r2SCAN+rVV10 run on P21/c ZrO2 with 6.25% of the cations replaced by La, charge-balanced by O vacancies at 1.56% site concentration, ε_xx = ε_yy = -3% referred to the polar phase's (111) plane, this phase's own lowest-energy orientation, one SQS realization, Zr30La2O63 finished: density = 6.024 g/cm³, effective polar phonon frequency = 334 cm-1
rev-vdW-DF2//r2SCAN+rVV10 run on bare (110) face of tungsten, methoxytrimethylsilane adsorbed, 1.13 nm² of surface per supercell (remark: this method missed its lab check on desorption) finished: molecular adsorption energy (negative if bound) = -0.83 eV
scalar-relativistic MP2 run on chlorine–rhenium neutral-atom pair in isolation, lowest state found, referenced to the free atoms (remark: not checked against measurements; lacks spin-orbit coupling, which matters here) finished: interaction energy (1.6 Å apart) = 5.361 eV, interaction energy (1.8 Å apart) = -0.611 eV
rev-vdW-DF2 run on SiCl3CH3* on Ru(0001) finished: shortest bond from adsorbate Cl to surface Ru = 2.63 Å, C-H bond length within the adsorbate = 1.10 Å, C-Si bond length within the adsorbate = 1.84 Å, longest Si-Cl bond length within the adsorbate = 2.09 Å
LAK on r2SCAN geometries run on amorphous InGaZnO4 of low density (5.24 g/cm³), O atom (bonded to 2 Ga and 1 Zn at 1.84 to 2.02 Å), defect-free, quenched sample 7 (remark: such values missed their lab check; a learned potential made the glass) finished: quadrupole coupling C_Q of ¹⁷O = 4.95 MHz
optB88-vdW//rev-vdW-DF2 run on AlH3(N(CH3)3) on Mo(110) (remark: the same calculation in rev-vdW-DF2 missed its lab check; some starts fell apart, so it may be short-lived) finished: adsorption energy (negative if bound) = -3.43 eV, formation energy (against Al(s), CH4(g), NH3(g) and H2(g)) = -1.04 eV
ωB97M-V//ωB97X-D3(BJ) run on the product complex of the gas-phase reaction Hf(N(CH3)2)3Cp + HOSiH2OSiH2OH → Hf(OSiH2OSiH2OH)(N(CH3)2)3 + CpH, singlet; second reactant: a molecular model of a pair of neighbouring silanols; surface modeled: silica (remark: not checked against measurements) finished: enthalpy at 298 K relative to the separated reactants = -80.0 kJ/mol
GGA-PBEsol run on m-phase ZrO2 (P21/c) containing yttrium at 3.12% and vanadium at 3.12% of all cations, unstressed, disorder represented by a single Zr30YVO64 quasirandom cell (remark: not checked against measurements) finished: shortest edge of the pseudocubic cell = 5.130 Å, middle edge of the pseudocubic cell = 5.198 Å, longest edge of the pseudocubic cell = 5.315 Å
r2SCAN+rVV10 run on hydrogenated a-Si containing 10 atomic percent hydrogen (represented by H12Si108), reaction Si-Si + H2 → Si-H + H-Si of one molecule with one Si-Si bond, at one 2.43 Å bond picked for a low product, with the attacked Si bonded to 4 Si, and the leaving Si to 4 Si at angles of 62°, 91° and 119° to the bond (remark: not checked against measurements; a learned potential made the glass; some cells of the glass have a lower form) finished: energy of the molecule beside the bond before it reacts (relative to the free gas and the empty glass) = 0.23 eV
GGA-PBEsol run on monoclinic zirconium dioxide (P2_1/c), Zn_i, in the energetically most favorable arrangement on its migration route (remark: a rival form or path lies close; not checked against measurements) finished: lowest principal value of the elastic dipole (positive if it expands the crystal) (charge +2, Fermi level at the valence band top) = -0.8 eV, middle principal value of the elastic dipole (positive if it expands the crystal) (charge +2, Fermi level at the valence band top) = 7.4 eV, highest principal value of the elastic dipole (positive if it expands the crystal) (charge +2, Fermi level at the valence band top) = 14.6 eV
rev-vdW-DF2//r2SCAN+rVV10 run on trimethyl(pyrrolidino)silane adsorbed on β-Si3N4(0001) with 6.0 NH2 and 6.0 NH per nm², molecular adsorption, coverage 0.67 nm⁻² (remark: not checked against measurements) finished: adsorption energy (negative if bound) = -0.59 eV
HSE06 run on diamond cubic silicon, Al_Si–N_Si pair, most stable geometry for each charge state finished: change in formation energy at a hydrostatic volume change of +1.5% (charge -1, Fermi level at the valence band top) = 126 meV, change in formation energy at +2% biaxial strain in the (001) plane in the most favourable orientation (charge -1, Fermi level at the valence band top) = -22 meV, change in formation energy at -1% strain under uniaxial stress along [110] in the most favourable orientation (charge -1, Fermi level at the valence band top) = -192 meV, change in formation energy at +1% strain under uniaxial stress along [110] in the most favourable orientation (charge -1, Fermi level at the valence band top) = -58 meV
r2SCAN+rVV10//rev-vdW-DF2 run on SiHBr* → SiBr* + H* on the Si-terminated (10-11) surface of hexagonal MoSi2 (remark: the same calculation in rev-vdW-DF2 missed its lab check) finished: activation barrier from the adsorbed reactant = 0.05 eV
scalar-relativistic MP2 run on an isolated pair of neutral Cr and La atoms, lowest electronic state found, relative to the separate atoms (remark: not checked against measurements) finished: interaction energy (0.4 Å apart) = 3984.8 eV, interaction energy (0.45 Å apart) = 2849.8 eV, interaction energy (0.5 Å apart) = 2037.5 eV, interaction energy (0.6 Å apart) = 1094.1 eV, interaction energy (0.7 Å apart) = 638.0 eV, interaction energy (0.8 Å apart) = 390.9 eV
PBEsol on HSE06 geometries run on SiO2 on (001) silicon (model 2), Si dangling bond (backed by three Si, a model of the Pb1 centre) (charge -1; 0.9 Å into the Si from the interface; nearest its centre are Si at 0.0 Å, Si at 2.4 Å and Si at 2.4 Å) in a stack (remark: atoms' shifts narrowly missed their lab check; one small model of the interface) finished: initial-state O 1s binding-energy shift caused by the defect (one atom 3.4 Å from the defect's centre, the lower in value of 2 sorts there) = -0.60 eV, initial-state O 1s binding-energy shift caused by the defect (one atom 3.4 Å from the defect's centre, the higher in value of 2 sorts there) = -0.38 eV, initial-state O 1s binding-energy shift caused by the defect (mean over 2 atoms 3.5 Å from the defect's centre) = -0.49 eV, initial-state Si 2p binding-energy shift caused by the defect (one atom 3.7 Å from the defect's centre) = -0.32 eV, initial-state Si 2p binding-energy shift caused by the defect (mean over 2 atoms 3.8 Å from the defect's centre) = -0.39 eV, initial-state Si 2p binding-energy shift caused by the defect (one atom 3.9 Å from the defect's centre, the lower in value of 2 sorts there) = -0.44 eV
LDA run on Ruddlesden-Popper phase Sr4Ti3O10 with 1 La-for-Sr and 1 Al-for-Ti substitutions per 2 formula units, lowest arrangement found, stress-free, space group C2, the ideal Ruddlesden-Popper cell's axes a ≤ b (remark: the same calculation in PBEsol on the r2SCAN+rVV10 structure missed its lab check) finished: optical permittivity along a = 5.52, optical permittivity along b = 5.43, optical permittivity along c = 5.26